| Compound | Space group | Theory | DOS at E$_{F}$ with SOC [per eV per atom] |
|---|---|---|---|
| Au$_{2}$Cu$_{5}$Rh | I4/mmm, No. 139 | r²SCAN | 0.25 |